Simulation summary

orthorhombic Ba2LaSe5Zn (space group Cmc21) by HSE06 → calculated direct band gap 0.98 eV
monoclinic CdF6Na2Sr (space group P21/c) by r2SCAN → Bader volume averaged over Na sites 8.8 Å³, Bader volume averaged over Sr sites 17.4 Å³, Bader volume averaged over Cd sites 14.5 Å³, Bader volume averaged over F sites 16.9 Å³
monoclinic Al5In (space group C2/m) by r2SCAN → optical dielectric constant (real part, 633 nm) -55, optical dielectric constant (imaginary part, 633 nm) 22
tetragonal Cu3S4Sn (space group I-42m) by r2SCAN → calculated energy gap including spin-orbit interaction 0.00 eV; vs measured: Cu3S4Sn (tetragonal, I-42m): optical gap 1.35 eV (spray pyrolysis film, optical absorption)